Calculations on ZrAl₂N₃ [P6₃mc, no. 186] with r²SCAN yield a density of 4.59 g/cm³, an energy above competing phases of 301 meV/atom, a cohesive energy of 5.98 eV/atom and a states at Fermi level of 0.25 per eV per atom.
Calculations on Sb₂Te₂S [Pnma, no. 62] with vdW-DF3-opt2 yield a density of 5.70 g/cm³ and an energy above competing phases of 57 meV/atom.
Calculations on AuRuTa₂ [P4/mmm, no. 123] with r²SCAN yield a formation energy of -0.21 eV per atom.
Calculations on MoLa₃O₆ [C2/m, no. 12] with r²SCAN yield a largest atomic moment of 1.03 μB, a magnetisation of 0.00 T and a lead of parallel spins over the best other order of -182 meV per magnetic atom.
Calculations on NbLaO₄ [P2₁/c, no. 14] with r²SCANh (remark: the crystal is unstable) yield an energy given off on taking up solid Si of 2.48 eV per Si atom.
Calculations on NbCu₃O₄ [P1, no. 1] with r²SCAN yield a calculated least direct gap of 0.76 eV.
Calculations on Ti2GeO2 [Pmmn] with GGA-PBEsol yield a magnetic moment of 0.00 μB per atom.
Calculations on IrI2Br2 [P-1] with r²SCAN+rVV10 yield a volume of 31.4 Å³ per atom.
Calculations on WNa₆O₆ [R-3, no. 148] with r²SCAN yield a magnetic moment of 0.00 μB per atom.
With r²SCAN, we obtain for Nb₂AsP [Pmn2₁, no. 31] a bulk modulus of 152 GPa.
With r²SCAN, we obtain for Ag₃Mg₃Sc₄ [P4/mmm, no. 123] a volume of 21.0 Å³ per atom.
With r²SCAN+U, we obtain for VAg₂CaO₄ [P4₂/mcm, no. 132] a volume of 16.1 Å³ per atom.